Simulation summary

Calculations on an O atom (bonded to 2 Ga and 1 Zn; to 2 Ga and 2 Zn without the defect; 2.44 Å from the defect) at an O vacancy holding two H (charge +2; as one H on metal and a hydroxyl; the missing O was bonded to 2 Ga and 1 Zn; nearest metals Ga at 1.7 Å, Ga at 1.9 Å, In at 4.0 Å, Ga at 4.0 Å and Zn at 4.2 Å) in low-density amorphous InGaZnO4 (5.24 g/cm³) with LAK on r2SCAN geometries (remark: such values missed their lab check; a learned potential made the glass; the sign means little, as η is near 1) yield a ¹⁷O NMR quadrupolar coupling parameter C_Q of -4.07 MHz.